Calculated properties

Q: What does r2SCAN give for C<sub>Si</sub> (q = 0) (4-fold site) in Si<sub>8</sub>C<sub>7</sub>Ge (F-43m) (64 atoms/cell)?
A: The average outward displacement of the defect's nearest neighbors is -0.196 Å and the largest atomic shift in the host crystal is 0.196 Å.

Q: What does r2SCAN give for Co<sub>Al</sub> (q = 0) (site 1 of 5) in Al<sub>9</sub>CoMo<sub>2</sub> (P1) (36 atoms/cell)?
A: The average outward displacement of the defect's nearest neighbors is -0.054 Å and the largest atomic shift in the host crystal is 0.273 Å.

Task: estimate the r2SCAN result for V<sub>O</sub> (q = 0) (next to 2 Rh and 1 Te) in Rh<sub>2</sub>MnTeO<sub>8</sub> (P2/m) (24 atoms/cell).
Answer: average outward displacement of the defect's nearest neighbors -0.098 Å and largest atomic shift in the host crystal 0.193 Å

Task: estimate the HSE06 result for V<sub>Se</sub> (q = 0) (next to 1 Cd and 3 Hg) in HgCd<sub>5</sub>S<sub>3</sub>Se<sub>3</sub> (P3m1) (48 atoms/cell).
Answer: average outward displacement of the defect's nearest neighbors -0.293 Å and largest atomic shift in the host crystal 0.591 Å